Compound & Symmetry & Case & Theory & Remark & Result \\
\hline
AuSc31Se32S16 & C2/m & (010) surface & r²SCAN & - & surface energy γ 0.48 J m-2 \\
TmZrGa4 & #44 & (103) slab & r²SCAN & - & surface energy γ 1.20 J m-2 \\
Sr3Al2Ge3O12 & Ia-3d & (110) surface & r²SCAN & - & VBM depth below vacuum 5.55 eV \\
La4Be61Si6 & #150 & - & r²SCAN & - & shear modulus 114 GPa; Young modulus 254 GPa \\
Sc2Si & #62 & - & r²SCAN & - & mean atomic volume 20.4 Å³/atom \\
MoBe2 & #227 & - & r²SCAN & - & degree of current spin polarization (negative when minority-spin dominated) 0.00 %; min. plasma freq. over all directions 3.35 eV; maximum directional plasma frequency ωp,max 3.35 eV; product of bulk resistivity and electron mean free path 25.3 10⁻¹⁶ Ω m²; best-axis ρλ product 25.3 10⁻¹⁶ Ω m²; worst-axis ρλ product 25.3 10⁻¹⁶ Ω m² \\
YHf2 & #191 & (11-20) slab & r²SCAN & - & vacuum work function 3.91 eV \\
LiCuAl & #74 & (301) slab & r²SCAN & - & surface energy γ 1.15 J m-2 \\
BiScO4 & #109 & - & r²SCAN & - & bulk modulus 162 GPa \\
BaPr2Lu2O7 & #36 & - & HSE06 & 4f levels left out & calculated band gap Eg 5.54 eV \\
Pd3Be2P & #123 & - & PBEsol & - & heat of formation -0.52 eV atom⁻¹ \\
D022 vanadium trialuminide & - & - & r²SCAN & - & shear modulus 111 GPa; Young modulus 260 GPa \\